Computed values

Y at an W site in a-W39Si23N38, mean across local environments, one per site
functional: RPBE on r2SCAN geometries
remark: not checked against measurements; a learned potential made the glass
substitution energy (against bulk Y and bulk W): -1.29 eV

germanium (space group Fd-3m) with a substitutional beryllium concentration of 1.4×10²¹ atoms/cm³ (3.12 at.%), non-SOC calculation, ordered array of neutral impurities, host at its undoped r2SCAN lattice constants, conduction band edge defined at L
functional: LAK on r2SCAN geometries
remark: not checked against measurements
number of free holes per dopant: 2

a single H adatom on Rh(100)
functional: r2SCAN+rVV10
remark: not checked against measurements; the program warned about an electronic state
adsorption energy from the free atom (negative if bound): -2.974 eV

a free-standing (111) film of 5 cation layers cut from polar orthorhombic (Pca21) Hf0.5Zr0.5O2, polar axis c, Hf and Zr in alternate planes, with 1 × (O replaced by N on the positive face and H⁺ added on the negative face) per 45 Å² cell
functional: one-shot HSE06 on r2SCAN+rVV10 orbitals and geometries
remark: not checked against measurements; sensitive to the arrangement of H
change in ionisation energy from the bare film (from the bulk band edge, mean of both faces): -0.66 eV

amorphous In-Ga-Zn oxide (In:Ga:Zn = 5:1:6), O atom (bonded to 2 In and 1 Zn; 3.06 Å from the defect) at an O vacancy holding two H (charge +2; as one H on metal and a hydroxyl; the missing O was bonded to 2 In and 1 Ga; nearest metals Ga at 1.8 Å, In at 2.3 Å, In at 2.4 Å, Zn at 3.4 Å and Zn at 3.7 Å)
functional: DFT (r2SCAN)
remark: not checked against measurements; a learned potential made the glass; without the cell's charged background, about 0.2 eV higher per unit of positive charge; with the core hole its sign may differ
initial-state O 1s binding-energy shift (relative to its element's mean in the defect-free film): 0.53 eV
initial-state O 1s binding-energy shift (relative to the same atom without the defect): 0.11 eV

vacant O site near the amorphous Al2O3/monolayer WSe2 interface, distance to interface 2 = 2.5 Å, in a-Al2O3, Al coordination number 3
functional: HISS
remark: one site in one model; not converged with the cell's size; a lower structure may be missing; the same calculation in HSE06 missed its lab check
transition level above valence band of monolayer WSe2 (+2/0): 0.58 eV

β-trisilicon tetranitride, C_Si center, total spin moment of 0 μB in the -2 charge state and 1 μB in the -3 charge state
functional: hybrid DFT (HSE06)
remark: one charge is never the lowest (negative U)
mass-weighted displacement ΔQ between the charge states (-2/-3): 5.43 amu^½ Å
largest displacement of an atom between the charge states (-2/-3): 0.91 Å

α-cristobalite SiO2(101) slab bearing 4.9 single silanols (≡Si-OH) per square nanometer of surface, band of the O-H stretch of hydrogen-bonded OH bonded to Si (the 3rd highest in wavenumber of 3 such; one mode per cell) at the reacting site after the step O-SiMe3* + Sn(NMe2)4 → O-Sn(NMe2)3* + SiMe3(NMe2) (earlier: SiMe3(NMe2) binds at O-H and loses NMe2 as HNMe2), computational cell 1.6 nm² in area
functional: r2SCAN+rVV10
remark: such values missed their lab check in r2SCAN+rVV10; the product may have lower forms; rough for a hydrogen-bonded group
anharmonic wavenumber (Morse estimate): 2589 cm-1